Computed values

Q: What does r2SCAN+U give for CrBa2O4 [P2_1/c, monoclinic]?
A: The principal EFG component V_zz at the Cr site is 1.48 ×10²¹ V/m², the chromium electric field gradient (EFG) asymmetry parameter is 0.08, the Cr NQCC (absolute value) is 5.36 MHz and the highest Cr NQR frequency is 2.68 MHz.